Formula	Symmetry	System	experimental value	Functional	Remark	Result
CoNiSn$_4$	P4/mmm	-	-	RPBE	without LO-TO splitting	highest-frequency Γ mode without LO–TO splitting 188 cm^-1
CoNiO3	R-3	-4.5% biaxial strain in the (0001) plane	-	CHGNet 0.3.0 (machine-learned potential)	-	strain energy 19.48 meV per atom; average in-plane stress (tensile positive) -8.055 GPa
TaNb2AsO10	Amm2	-	-	GGA-PBE	-	formation energy -2.25 eV/atom
Fe$_{13}$Pt$_3$	P4/mmm	on the lattice of Fe13Co3	-	AM05	-	magnetic moment per atom 2.05 μ_B/atom
ordered PbZr$_{0.5}$Ti$_{0.5}$O$_3$	P4mm	-2.4% biaxial strain in the (100) plane	-	CHGNet 0.3.0 (machine-learned potential)	-	V/N 14.2 Å³ per atom
ordered Hf$_{0.5}$Zr$_{0.5}$C	R$\bar{3}$m	-1.5% biaxial strain in the (0001) plane	-	GGA-PBEsol	-	mean density of states in a window of roughly ±0.2 eV centred on E$_F$ 0.147 states/eV per atom; strain energy 9.537 meV per atom; average in-plane stress (tensile positive) -8.251 GPa
Cd$_4$SbB$_3$O$_{10}$	Cm	-	-	HSE06@PBE	-	theoretical band gap 2.79 eV
yttrium orthoaluminate	R$\bar{3}$	-	YAlO3 (perovskite, Pnma): formation enthalpy -3.7589 eV/atom (298 K)	LDA	-	formation energy -3.62 eV/atom
MgZnGeO$_4$	Imma	+1% uniaxial strain along [100]	-	GGA-PBEsol	-	theoretical min. direct gap 1.883 eV
ordered Hf$_{0.5}$Ti$_{0.5}$GeO$_4$	Pm	+0.8% uniaxial strain along [010]	-	MACE-MPA-0 (machine-learned potential)	doubtful	strain energy 0.436 meV per atom; axial stress under uniaxial loading (tensile positive) 1.001 GPa
ordered Mg$_{0.25}$Cd$_{0.375}$Hg$_{0.375}$O	Pm	-	-	GGA-PBEsol	-	formation energy -1.10 eV/atom
AgAlGe	F$\bar{4}$3m	-	-	r²SCAN	-	lowest optical-branch frequency at the BZ center (negative for an imaginary mode) 105.0 cm^-1
molybdenum monocarbide	P6$_3$/mmc	-	-	LDA	-	mean density of states in a window of roughly ±0.2 eV centred on E$_F$ 0.336 states/eV per atom
GeSe2	Fdd2	+1.5% biaxial strain in the (001) plane	-	GGA-PBE	-	V/N 33.9 Å³ per atom
La$_3$FeAl$_2$O$_9$	P4/mmm	-2% biaxial strain in the (110) plane	-	GGA-PBEsol	-	ε$_{zz}$ (z normal to the (110) plane) 1.310 %
Ca3BiPO8	R3m	-	-	GGA-PBEsol	-	electron band mass 0.29 m0